DFT results

orthorhombic Sn₂In₃ [Fmmm], +2.4% (001) biaxial strain; SevenNet-0 (machine-learned potential) (remark: doubtful: it relaxed to a cell whose proportions differ from the given one's by over 8%); energy relative to the unstrained cell 1.388 meV/atom; mean in-plane stress, positive in tension 0.305 GPa
trigonal AgLaOS [P3m1], +1.6% (0001) biaxial strain; HSE06@PBE; theoretical smallest direct gap 1.406 eV